r2SCAN+rVV10 predicts that a (11-20)-oriented surface of trigonal Al₂Nb₃ZrC₂ (P3m1) (t_film = 6.3 Å) has a computed band-gap energy of 0.00 eV.